First-principles data

Task: estimate the LDA result for a (110)-oriented surface of ZnPt5Rh4 (P4/mmm) (7.7 Å thick) (remark: doubtful: it includes the strain energy of another functional's geometry).
Answer: surface energy 2.59 J/m²

Task: estimate the r²SCAN result for Va_Sb^{×} (next to 1 Ga and 3 In) in ordered In0.75Ga0.25P0.25Sb0.75 (R3m) (32 atoms per supercell).
Answer: mean outward shift of the defect site's first shell of neighbours -0.264 Å and largest shift of a host atom 0.488 Å

Task: estimate the HSE06 result for the (100) surface of Pd3In2As (Cmc21) (17.4 Å film) (remark: doubtful: the cells may differ in a second way, such as a distortion that only some of them made, so their differences needn't come from the stated change).
Answer: work function 4.11 eV

Q: What does rSCAN give for Pd4Zr3SbPAs2 (Fmm2)?
A: The hole mass (harmonic mean over directions) is 0.349 m_e.

Task: estimate the HSE06 result for Ge_Sb^{×} in Sr5Ge2Sb (Fmmm) (32 atoms per supercell, pure elements as reference) (remark: doubtful: it includes the strain energy of another functional's geometry).
Answer: formation energy 1.44 eV

Task: estimate the HSE06+D3(BJ) result for As_Se in AlSeI (C2/m) (1/12 substitution) (remark: doubtful).
Answer: net spin moment of the cell 0.000 μB and largest spin moment on one atom 0.100 μB

Task: estimate the BEEF-vdW result for ordered Hf0.5Ti1.5GaSi2 (Cm).
Answer: formation energy -0.48 eV per atom

Task: estimate the TASK result for BaAgIn6 (P4/mmm).
Answer: density of states within about 0.4 eV of the Fermi level 0.292 states/eV per atom